1. AlCu3 (Pmmn, #59), free-standing 0.89 nm thick (001) film, 8-layer slab, symmetric Al/Cu termination with the cut plane 0.77 Å above the nearest Cu layer beneath it, a shorter than b: r2SCAN meta-GGA (remark: not checked against measurements) excess energy over the bulk crystal (0 K) 0.246 eV/atom, excess energy per nominal surface area (0 K) 1.46 J/m²
2. amorphous In-Ga-Zn oxide (In:Ga:Zn = 3:2:1), Ga atom (bonded to 5 O at 1.87 to 2.11 Å), defect-free, quenched sample 7: HSE06 on r2SCAN geometries (remark: such values missed their lab check; a learned potential made the glass) quadrupole coupling C_Q of ⁷¹Ga -11.0 MHz
3. alpha-quartz silicon dioxide, K–Al complex (K(i)–Al(Si)), charge +1, spin 1/2, about C1 symmetry, nucleus: K with 8 O at 2.42 to 3.09 Å, part of the defect, 3.24 Å from the atom with the most spin: HSE06 hybrid DFT (remark: HSE06, which gave the structure, may spread the hole too far; the isotropic part lacks core polarization) principal ³⁹K hyperfine value (smallest in size) -0.14 MHz, principal ³⁹K hyperfine value (middle in size) -0.29 MHz, principal ³⁹K hyperfine value (largest in size) -0.32 MHz
4. SiH3* → SiH2* + H* on Si-terminated HfSi(210) (b < c < a): harmonic transition-state theory on optB88-vdW//rev-vdW-DF2 (remark: the same calculation in rev-vdW-DF2 missed its lab check on barriers) log10 of the forward rate constant in s⁻¹ (200 °C) 10.9, log10 of the forward rate constant in s⁻¹ (300 °C) 11.3, log10 of the forward rate constant in s⁻¹ (400 °C) 11.6, log10 of the backward rate constant in s⁻¹ (300 °C, per site at unit coverages) 11.2